Simulation summary

According to r²SCAN + SOC, cubic Ag3PS4 (space group No. 218) (remark: The undoped crystal's own electrons and holes change the coefficient by 10 μV/K or more up to 10¹⁸ per cm³ at 900 K, and the second set's often at heavier doping and lower temperature too. Those values hang on the gap, and on giving electrons and holes the same relaxation time. r2SCAN usually makes a gap too narrow. HSE06 gives these bands a gap of 1.86 eV) has an intrinsic carrier concentration ni at T = 900 K of 4.7e+16 per cm³.
At the r²SCAN + SOC level, pyrite-type PtBi2 (space group No. 205) (remark: The undoped crystal's own electrons and holes change the coefficient by 10 μV/K or more up to 10²¹ per cm³ at 300 K, up to 10²¹ at 600 K and up to 10²¹ at 900 K, and the second set's often at heavier doping and lower temperature too. Those values hang on the overlap, and on giving electrons and holes the same relaxation time. HSE06 gives these bands no gap) shows an intrinsic carrier concentration ni at room temperature of 3.6e+20 per cm³, an intrinsic carrier concentration ni at T = 600 K of 4.5e+20 per cm³ and an intrinsic carrier concentration ni at T = 900 K of 5.9e+20 per cm³.
At the HSE06 + SOC level, tetragonal CdZnSe2 (space group No. 115) shows an intrinsic carrier concentration ni at T = 900 K of 4.3e+14 per cm³.
At the r²SCAN + SOC level, tetragonal AuI (space group No. 138) shows an intrinsic carrier concentration ni at T = 900 K of 1.9e+16 per cm³.